First-principles data

Sc8In2AlGa (Imm2) was studied in MACE-MPA-0 (machine-learned potential), where its isotropic shear modulus μ (Hill approximation) equals 44.03 GPa, its E_Hill equals 108.6 GPa, its Γ-point frequency of the computational cell's topmost phonon branch equals 254.1 cm-1, its energy of mixing ΔE_mix (reference states: Sc4InAl and Sc4InGa, both in space group P-6m2) equals -0.812 meV atom⁻¹, its νH equals 0.233 and its longitudinal sound speed in the polycrystalline material equals 5.442 km s⁻¹.
Within PET-OMAD-S+D3(BJ) (machine-learned potential), Cd2MgSe6Zn3 (Cm) is found to have an isotropic shear modulus μ (Hill approximation) of 18.70 GPa, an E_Hill of 50.76 GPa and a νH of 0.358.
Within PET-OMat-S (machine-learned potential), Ti6Mo2AlCo3 (Cmmm) is found to have an isotropic shear modulus μ (Hill approximation) of 54.33 GPa, an E_Hill of 145.5 GPa, a Γ-point frequency of the computational cell's topmost phonon branch of 360.4 cm-1, an energy of mixing ΔE_mix (reference states: Ti3MoAl2 and Ti3MoCo2, both in space group Cmmm) of 35.58 meV atom⁻¹, a νH of 0.339 and a longitudinal sound speed in the polycrystalline material of 5.864 km s⁻¹.
Hg6SSeTe4 (Cm) was studied in Stillinger-Weber (force field), where its isotropic shear modulus μ (Hill approximation) equals 15.91 GPa, its E_Hill equals 42.87 GPa, its Γ-point frequency of the computational cell's topmost phonon branch equals 322.9 cm-1, its energy of mixing ΔE_mix (reference states: Hg3SeTe2 and Hg3STe2, both in space group Cm) equals 0.356 meV atom⁻¹, its νH equals 0.348 and its longitudinal sound speed in the polycrystalline material equals 2.898 km s⁻¹.
Within EAM (force field), Al3Co4Ni (Cmmm) is found to have an isotropic shear modulus μ (Hill approximation) of 69.90 GPa, an E_Hill of 179.3 GPa, a Γ-point frequency of the computational cell's topmost phonon branch of 440.4 cm-1, a νH of 0.282, a longitudinal sound speed in the polycrystalline material of 5.763 km s⁻¹ and a transverse sound velocity vt of the polycrystalline aggregate of 3.174 km s⁻¹.
RbLiSnBr6 (P312) was studied in SevenNet-l3i5+D3(BJ) (machine-learned potential), where its isotropic shear modulus μ (Hill approximation) equals 3.65 GPa, its E_Hill equals 10.02 GPa, its c11 equals 26.86 GPa, its c12 equals 14.32 GPa, its c13 equals 10.29 GPa and its c33 equals 11.37 GPa.
Within SevenNet-l3i5 (machine-learned potential), BaGe2NiRu (I-4m2) (remark: doubtful: it relaxed to a cell whose proportions differ from the given one's by over 8%) is found to have an isotropic shear modulus μ (Hill approximation) of 22.19 GPa, an E_Hill of 58.63 GPa, a c11 of 101.9 GPa, a c12 of 35.48 GPa, a c13 of 43.93 GPa and a c33 of 57.42 GPa.
Within DFT-PBEsol, Cs4CuAg3O4 (Fmm2) is found to have an isotropic shear modulus μ (Hill approximation) of 9.12 GPa, an E_Hill of 24.38 GPa, a Γ-point frequency of the computational cell's topmost phonon branch of 594.2 cm-1, an energy of mixing ΔE_mix (reference states: CsAgO and CsCuO, both in space group I4/mmm) of 0.112 meV atom⁻¹, a νH of 0.337 and a longitudinal sound speed in the polycrystalline material of 2.639 km s⁻¹.